Q: What does PBE give for SnSiGe2 in Pm?
A: The cell length a is 7.241 angstrom, the b-axis lattice constant is 4.173 angstrom, the c is 10.24 angstrom and the β (conventional cell) is 90.07 deg.

Q: What does PBEsol give for L12 Au₃Ni?
A: The cell length a is 3.971 angstrom, the density ρ is 17.23 g/cm³, the mean distance to the closest neighbouring atom is 2.808 angstrom and the minimum atomic pair distance r_min is 2.808 angstrom.